Relaxed structures from a DFT study of a free-standing 0.78 nm diameter [100] nanowire of TiSi2 (Cmcm); 12 atoms per repeat

They can include metastable forms, forms that only their symmetry keeps from distorting, and reference structures, such as a clean host or a free molecule. Many lattices were held, and may come from another functional.

A wire (8 Si and 4 Ti atoms), relaxed in PBEsol:
12
Lattice="3.5282 0 0 0 19 0 0 -9.5 16.4545" pbc="T F F"
Si 1.764 3.46 6.037
Si 0 5.086 5.963
Si 1.764 6.917 5.997
Ti 0 3.161 7.919
Ti 0 6.811 7.925
Si 1.764 8.591 7.988
Si 1.764 4.983 8.228
Si 1.764 1.373 8.444
Si 1.764 6.862 9.816
Ti 0 1.491 10.101
Si 1.764 3.238 10.127
Ti 0 5.026 10.183

A wire (8 Si and 4 Ti atoms), relaxed in r2SCAN:
12
Lattice="3.5282 0 0 0 19 0 0 -9.5 16.4545" pbc="T F F"
Si 0 5.138 5.944
Si 1.764 3.553 5.956
Si 1.764 6.992 5.99
Ti 0 3.098 7.876
Ti 0 6.816 7.926
Si 1.764 8.584 7.994
Si 1.764 4.952 8.211
Si 1.764 1.314 8.529
Si 1.764 6.843 9.803
Si 1.764 3.226 10.127
Ti 0 1.475 10.188
Ti 0 5.01 10.181

A wire (8 Si and 4 Ti atoms), relaxed in r2SCAN:
12
Lattice="3.5282 0 0 0 19 0 0 -9.5 16.4545" pbc="T F F"
Si 0 5.119 5.916
Si 1.764 3.528 5.952
Si 1.764 6.944 6.013
Ti 0 3.121 7.866
Ti 0 6.821 7.934
Si 1.764 8.617 8.045
Si 1.764 4.964 8.179
Si 1.764 1.33 8.539
Si 1.764 6.859 9.825
Si 1.764 3.23 10.061
Ti 0 1.437 10.235
Ti 0 5.03 10.161
